Compound  System  Method  Remark  Result
amorphous InGaZnO4 (cooled at 270 K/ps)  O atom (bonded to 3 In and 1 Ga at 2.11 to 2.17 Å), defect-free, quenched sample 4  LAK on r2SCAN geometries  such values missed their lab check; a learned potential made the glass  ¹⁷O quadrupolar coupling constant C_Q -1.28 MHz
amorphous In-Ga-Zn oxide (In:Ga:Zn = 1:2:1)  O atom (bonded to 2 Ga and 1 Zn at 1.81 to 2.00 Å), defect-free, quenched sample 1  r2SCAN with semicore states  such values missed their lab check; a learned potential made the glass  ¹⁷O quadrupolar coupling constant C_Q 6.03 MHz
amorphous phase of In-Ga-Zn-O with 1:1:2 cation stoichiometry  O atom (bonded to 1 Ga and 2 Zn at 1.82 to 1.95 Å), defect-free, quenched sample 4  r2SCAN  such values missed their lab check; a learned potential made the glass  ¹⁷O quadrupolar coupling constant C_Q 4.38 MHz; EFG asymmetry parameter η 0.35
amorphous phase of In-Ga-Zn-O with 2:3:1 cation stoichiometry  O atom (bonded to 3 In; 3.90 Å from the defect) at interstitial H (charge -1; as H on metal; nearest metals In at 1.8 Å, Ga at 1.8 Å, Zn at 2.8 Å, Ga at 3.0 Å and In at 3.1 Å)  LAK on r2SCAN geometries  such values missed their lab check; a learned potential made the glass; usually not the lowest form at this charge  ¹⁷O quadrupolar coupling constant C_Q 4.86 MHz